Q: What does HSE06+D3(BJ) give for interstitial H near the interface of amorphous HfO2 on monolayer WSe2 (5.6 Å into the amorphous HfO2 from interface 2, bonded to 1 O at charge +1, bonded to 3 Hf at charge -1) (remark: one site in one model; this method missed its lab check)?
A: The transition level above valence band of monolayer WSe2 (+1/-1) is 1.62 eV, the transition level below conduction band of monolayer WSe2 (+1/-1) is 0.13 eV, the transition level above valence band of amorphous HfO2 (+1/-1) is 3.93 eV and the transition level below conduction band of amorphous HfO2 (+1/-1) is 1.63 eV.